Calculated properties

fluorite CdF2 (Fm-3m), (111) surface, 9.5 Å film
functional: GGA-PBE
surface energy σ: 0.3 J/m2